Formula & Symmetry & System & Theory & Remark & Result \\
\hline
Y3NbO7 & Pnma & - & HSE06 & - & calculated minimum direct band gap 4.525 eV \\
PbCd3S4 & Pm & (001) biaxial strain, ε_∥ = +2.25%, ε_⊥ = 0 & LC-ωPBE & - & calculated minimum direct band gap 7.178 eV \\
Hf2ZrS4Se2 & P-3m1 & - & LDA & doubtful: the gap is so narrow that the bands may be crossed or inverted & calculated minimum direct band gap 0.863 eV \\
wolframite InTaO4 & - & (010) biaxial strain, ε_∥ = +2%, ε_⊥ = 0 & HSE06 & - & calculated minimum direct band gap 5.143 eV; median of the energy distribution of optical transitions 9.202 eV \\